First-principles data

- La substituting for Ti in a TiN(001)/monoclinic HfO2(010)/TiN(001) stack carrying 7.5 extra O atoms per nm², in the interfacial atomic layer of the electrode at interface 1, 5 N and 1 O nearest neighbours, areal density 9.4×10¹³ cm⁻²: LAK (remark: one site in one model) net atomic charge of La from Bader analysis 2.01 e
- (10-10)-oriented LaCl3 surface, top La atom (originally bonded to 8 Cl) carrying 1 dmpe (dmpe = 1,2-bis(dimethylphosphino)ethane), lateral cell area of 1.96 nm²: r2SCAN+rVV10 atomic charge of La from Bader analysis 2.10 e, total ligand charge by Bader partitioning 0.23 e, outward atomic displacement of La 0.15 angstrom, bond length from the La atom to its nearest bonded surface atom 2.90 angstrom, number of bonds anchoring the lanthanum atom to the surface that remain 8